CoTi2S4 in C2/m, (010) surface, 6.6 Å film by MACE-MPA-0 (machine-learned potential) -> surface formation energy 0.79 J m-2
BaCaNi4Ge2 in P-6m2, (11-20) surface, film 4.1 angstroms in thickness by r2SCAN+rVV10 (remark: doubtful: it includes the strain energy of another functional's geometry) -> surface formation energy 1.32 J m-2
Co3Pt in I4/mmm, (1 0 0) surface, film 9.0 angstroms in thickness by hybrid DFT (HSE06) (remark: doubtful: it includes the strain energy of another functional's geometry) -> surface formation energy 1.50 J m-2
Sr6Zn5Al in Cmmm, (1 0 0) surface, film 8.1 angstroms in thickness by hybrid DFT (HSE06) (remark: doubtful: it includes the strain energy of another functional's geometry) -> surface formation energy 0.58 J m-2
CoNiCu2 in R3m, (11-20) surface, 5.0 Å film by DFT (PBEsol) -> surface formation energy 2.36 J m-2
SrZn2P2 in P-3m1, (11-20) surface, 8.1 Å film by hybrid DFT (HSE06) -> surface formation energy 0.71 J m-2
ScCoFeGe2 in I-4m2, (1 0 0) surface, film 3.9 angstroms in thickness by DFT (r2SCAN) (remark: doubtful) -> surface formation energy 1.34 J m-2
BaMg2O3 in Immm, (1 0 0) surface, film 5.3 angstroms in thickness by r2SCAN+D3(BJ) (remark: doubtful: it includes the strain energy of another functional's geometry) -> surface formation energy 1.65 J m-2
MoCS in Cmc2_1, (0 1 0) surface, film 20.2 angstroms in thickness by DFT (r2SCAN) (remark: doubtful: it includes the strain energy of another functional's geometry) -> surface formation energy 0.87 J m-2
CaSc2Pd2 in P4/mbm, (1 0 0) surface, film 11.7 angstroms in thickness by optPBE-vdW (remark: doubtful: it includes the strain energy of another functional's geometry) -> surface formation energy 1.19 J m-2
Cd5Se4Te in I-4, (1 0 0) surface, film 14.6 angstroms in thickness by GAM (remark: doubtful: it includes the strain energy of another functional's geometry) -> surface formation energy 0.52 J m-2
Hf2Co2In in P4/mbm, (100) surface, 7.1 Å film by r2SCAN+rVV10 -> surface formation energy 2.23 J m-2
VNi3 in Pmmn, (1 0 0) surface, film 6.1 angstroms in thickness by HSE12s (remark: doubtful: it includes the strain energy of another functional's geometry) -> surface formation energy 2.28 J m-2
MnNi2Zn in I4/mmm, (1 0 0) surface, film 3.7 angstroms in thickness by PET-OMat-S (machine-learned potential) -> surface formation energy 1.82 J m-2
Ag2O3 in Fdd2, (110) surface, 16.2 Å film by DFT-LDA (remark: doubtful: it includes the strain energy of another functional's geometry) -> surface formation energy 1.66 J m-2
Ti3Co2Al3 in P-62m, (10-10) surface, film 17.4 angstroms in thickness by DFT (r2SCAN) -> surface formation energy 2.57 J m-2